Simulation summary

With ωB97X-D3(BJ), we obtain for gaseous LaOCl (name: chlorooxolanthanum) a stockholder (Hirshfeld) charge on La of 1.00 e, a stockholder (Hirshfeld) charge on O of -0.61 e and a stockholder (Hirshfeld) charge on Cl of -0.39 e.

Calculations on gaseous LaH2(NH2) (name: amidodihydridolanthanum) with ωB97X-D3(BJ) yield a stockholder (Hirshfeld) charge on La of 0.87 e, a Hirshfeld net atomic charge of each hydrogen atom bonded only to the central lanthanum atom of -0.29 e and an amido ligand charge (Hirshfeld) of -0.28 e.

Calculations on gaseous LaCl3(SMe2)⁺ (doublet, cation of: trichloro(dimethyl sulfide)lanthanum) with ωB97X-D3(BJ) yield a stockholder (Hirshfeld) charge on La of 0.97 e, a least positive chlorine partial atomic charge (Hirshfeld) of -0.27 e, a maximum Hirshfeld atomic charge q$_{max}$(Cl) of -0.17 e, a Hirshfeld charge on the dimethyl sulfide ligand of 0.74 e, a Hirshfeld spin density on La of 0.01 and a lowest Hirshfeld spin population on a single Cl atom of 0.00.

Calculations on gaseous LaMe⁺ (doublet, cation of: methyllanthanum) with ωB97X-D3(BJ) yield a stockholder (Hirshfeld) charge on La of 1.19 e, a charge on the methyl ligand from Hirshfeld population analysis of -0.19 e, a Hirshfeld spin density on La of 0.99 and a Hirshfeld spin population on the methyl ligand of 0.01.

Calculations on gaseous LaBr⁺ (doublet, cation of: lanthanum monobromide) with ωB97X-D3(BJ) yield a stockholder (Hirshfeld) charge on La of 1.16 e, a stockholder (Hirshfeld) charge on Br of -0.16 e, a Hirshfeld spin density on La of 0.99 and a Hirshfeld spin density on Br of 0.01.

With ωB97X-D3(BJ), we obtain for gaseous La(SiH3)3⁺ (doublet, rearranged, cation of: tris(silyl)lanthanum) a stockholder (Hirshfeld) charge on La of 0.89 e and a Hirshfeld spin density on La of 0.63.

With ωB97X-D3(BJ), we obtain for gaseous LaH⁺ (doublet, cation of: lanthanum monohydride) a stockholder (Hirshfeld) charge on La of 1.22 e, a stockholder (Hirshfeld) charge on H of -0.22 e, a Hirshfeld spin density on La of 1.00 and a Hirshfeld spin density on H of 0.00.

Calculations on gaseous LaH2(NH2)⁺ (doublet, rearranged, cation of: amidodihydridolanthanum) with ωB97X-D3(BJ) yield a stockholder (Hirshfeld) charge on La of 0.93 e and a Hirshfeld spin density on La of 0.98.

With ωB97X-D3(BJ), we obtain for gaseous LaCl3⁻ (doublet, anion of: lanthanum trichloride) a stockholder (Hirshfeld) charge on La of 0.26 e, a Hirshfeld charge q(Cl) per atom of -0.42 e, a Hirshfeld spin density on La of 0.95 and a per-atom Cl Hirshfeld spin population of 0.02.

Calculations on gaseous LaCl3(OMe2)⁺ (doublet, cation of: trichloro(dimethyl ether)lanthanum) with ωB97X-D3(BJ) yield a stockholder (Hirshfeld) charge on La of 0.96 e, a least positive chlorine partial atomic charge (Hirshfeld) of -0.26 e, a maximum Hirshfeld atomic charge q$_{max}$(Cl) of -0.04 e, a Hirshfeld charge on the dimethyl ether ligand of 0.39 e, a Hirshfeld spin density on La of 0.01 and a lowest Hirshfeld spin population on a single Cl atom of 0.00.

Calculations on gaseous LaCl3(OH2) (name: aquatrichlorolanthanum) with ωB97X-D3(BJ) yield a stockholder (Hirshfeld) charge on La of 0.83 e, a least positive chlorine partial atomic charge (Hirshfeld) of -0.35 e, a maximum Hirshfeld atomic charge q$_{max}$(Cl) of -0.34 e and a Hirshfeld charge on the aqua ligand of 0.23 e.

With ωB97X-D3(BJ), we obtain for gaseous LaMe3⁺ (doublet, cation of: trimethyllanthanum) a stockholder (Hirshfeld) charge on La of 1.15 e, a least positive Hirshfeld (stockholder) charge on one coordinated methyl group of -0.20 e, a max. Hirshfeld charge on one Me ligand of 0.25 e, a Hirshfeld spin density on La of 0.13, a minimum Hirshfeld spin population of an individual coordinated methyl group of 0.00 and a highest Hirshfeld-integrated spin density on a single methyl ligand of 0.86.

Calculations on gaseous La(SiH3)3⁻ (doublet, anion of: tris(silyl)lanthanum) with ωB97X-D3(BJ) yield a stockholder (Hirshfeld) charge on La of 0.31 e, a least positive Hirshfeld charge on one silyl ligand of -0.44 e, a most positive Hirshfeld charge on one silyl ligand of -0.43 e, a Hirshfeld spin density on La of 0.84, a lowest Hirshfeld spin population on one silyl ligand of 0.04 and a highest Hirshfeld spin population on one silyl ligand of 0.09.

Calculations on gaseous LaF⁻ (doublet, anion of: lanthanum monofluoride) with ωB97X-D3(BJ) yield a stockholder (Hirshfeld) charge on La of -0.58 e, a stockholder (Hirshfeld) charge on F of -0.42 e, a Hirshfeld spin density on La of 0.99 and a Hirshfeld spin density on F of 0.01.

With ωB97X-D3(BJ), we obtain for gaseous La(SiH3)3 (name: tris(silyl)lanthanum) a stockholder (Hirshfeld) charge on La of 0.79 e, a least positive Hirshfeld charge on one silyl ligand of -0.28 e and a most positive Hirshfeld charge on one silyl ligand of -0.22 e.

With ωB97X-D3(BJ), we obtain for gaseous LaI2⁺ (singlet, cation of: lanthanum diiodide) a stockholder (Hirshfeld) charge on La of 1.14 e and a Hirshfeld charge q(I) per atom of -0.07 e.